Calculated properties

Q: What does r2SCAN shifted to the HSE06 gap give for CaZnOSe (Pnma)?
A: The real part of the refractive index for E ∥ a at 589 nm is 2.19, the n (E ∥ b, λ = 589 nm) is 2.33 and the n_c(589 nm) is 2.20.

Q: What does r2SCAN+rVV10 shifted to the HSE06 gap give for C12H14N2O2S (P21)?
A: The n (E ∥ b, λ = 589 nm) is 1.76, the index of refraction at 589 nm for light polarized 8° from the c-axis is 1.78 and the refractive index at 589 nm nearly parallel to a* is 1.87.

Task: estimate the r2SCAN shifted to the HSE06 gap result for CaBi2O6 (P-31m).
Answer: refractive index at 589 nm (E ⊥ c) 2.17 and n_c(589 nm) 2.08

Task: estimate the r2SCAN shifted to the HSE06 gap + spin-orbit coupling result for RbTl2PbBr5 (Immm).
Answer: real part of the refractive index for E ∥ a at 589 nm 2.38, n (E ∥ b, λ = 589 nm) 2.23 and n_c(589 nm) 2.38

Q: What does r2SCAN shifted to the HSE06 gap give for MgCsH3 (Pmmn)?
A: The real part of the refractive index for E ∥ a at 589 nm is 1.82, the n (E ∥ b, λ = 589 nm) is 1.84 and the n_c(589 nm) is 1.82.

Task: estimate the r2SCAN shifted to the HSE06 gap result for TiCa4N4 (P-1).
Answer: refractive index n at 9° from [010] (λ = 589 nm) 2.49, index of refraction at 589 nm for light polarized 27° from the c-axis 2.51 and principal refractive index at 589 nm (21° from a) 2.57

Q: What does r2SCAN shifted to the HSE06 gap give for Ag2SrBaH6 (C2/c)?
A: The index of refraction at 589 nm for light polarized 5° from the c-axis is 2.34, the n (E ∥ b, λ = 589 nm) is 2.42 and the refractive index at 589 nm nearly parallel to a* is 2.94.

Task: estimate the r2SCAN+rVV10 shifted to the HSE06 gap result for Ga2BiSe4 (P4/nnc).
Answer: refractive index at 589 nm (E ⊥ c) 3.23 and n_c(589 nm) 3.10

Q: What does r2SCAN+rVV10 shifted to the HSE06 gap give for Rb3Li2PuBr9 (P-3m1)?
A: The refractive index at 589 nm (E ⊥ c) is 1.95 and the n_c(589 nm) is 2.10.

Q: What does r2SCAN+rVV10 shifted to the HSE06 gap give for Cs2Se2S (Cmc21)?
A: The real part of the refractive index for E ∥ a at 589 nm is 2.56, the n (E ∥ b, λ = 589 nm) is 2.04 and the n_c(589 nm) is 2.29.

Task: estimate the r2SCAN shifted to the HSE06 gap result for LiIn2PaS6 (R3).
Answer: refractive index at 589 nm (E ⊥ c) 2.96 and n_c(589 nm) 2.91

Task: estimate the r2SCAN shifted to the HSE06 gap result for BaF3 (R-3m).
Answer: refractive index at 589 nm (E ⊥ c) 1.55 and n_c(589 nm) 3.20

Task: estimate the r2SCAN shifted to the HSE06 gap result for BaPd(NO2)4·H2O (P21/c).
Answer: index of refraction at 589 nm for light polarized 6° from the c-axis 1.84, refractive index at 589 nm nearly parallel to a* 1.84 and n (E ∥ b, λ = 589 nm) 1.92

Q: What does r2SCAN+rVV10 shifted to the HSE06 gap give for C9H11Br2NO5 (P-1)?
A: The principal refractive index at 589 nm (38° from a) is 1.70, the index of refraction at 589 nm for light polarized 21° from the c-axis is 1.73 and the refractive index n at 17° from [010] (λ = 589 nm) is 1.75.

Q: What does r2SCAN shifted to the HSE06 gap give for Ag2SeF6 (P42/mnm)?
A: The refractive index at 589 nm (E ⊥ c) is 1.82 and the n_c(589 nm) is 1.83.

Q: What does r2SCAN shifted to the HSE06 gap give for PtMgO3 (Cmcm)?
A: The real part of the refractive index for E ∥ a at 589 nm is 2.62, the n (E ∥ b, λ = 589 nm) is 2.52 and the n_c(589 nm) is 2.43.